First-principles data

rhombohedral Ag2Cl6PbSr in R-3, +0.75% uniaxial strain along [1-100] by HSE06 hybrid DFT => lowest optical phonon frequency at Γ (imaginary shown as negative) 13.16 cm-1
tetragonal BiOPb4Sb in I4mm by HSE06 hybrid DFT => average volume per atom 29.1 Å3/atom
monoclinic CdHgMgTe4Zn in Cm, -3% biaxial strain in the (010) plane by r2SCAN meta-GGA => average volume per atom 32.3 Å3/atom
orthorhombic CoSi (cobalt monosilicide) in Immm, on the lattice of RuSi by HSE06 hybrid DFT => calculated electronic band gap 0.00 eV
rhombohedral BaCuInSn in R3m by DFT (PBEsol) => bulk modulus 46 GPa
Hf3ZrTa2N6 in C2 by r2SCAN meta-GGA => average volume per atom 11.3 Å3/atom
orthorhombic Pt5Rh in Cmmm, -1.5% biaxial strain in the (010) plane by HSE06 hybrid DFT => calculated electronic band gap 0.00 eV
rhombohedral As3Ga3InP in R3m by GFN1-xTB (tight binding) => average volume per atom 23.9 Å3/atom
LaInS3 in Pnma by r2SCAN+SOC => average volume per atom 23.6 Å3/atom
Sc4SnB2Se in P-6m2 by r2SCAN+SOC => density of electronic states g(E) within roughly 0.2 eV on either side of the Fermi level 0.624 states/eV per atom
BeZnSnSiP4 in I-4 by DFT (PBEsol) (remark: doubtful) => static dielectric constant κ 12.9
monoclinic CdCu2SSe2SiTe in Cm by HSE06 hybrid DFT => mean nearest-neighbour (NN) distance of tellurium for a coordination number of 4 2.625 Å, mean nearest-neighbour (NN) distance of selenium for a coordination number of 4 2.479 Å